Computed values

With PBEsol, we obtain for Bi2O2Se (C2/c, No. 15) a calculated smallest direct gap of 1.164 eV.

Calculations on Rh7Ni2 (P-31m, No. 162) with r2SCAN yield a volume of 13.2 Å³/atom.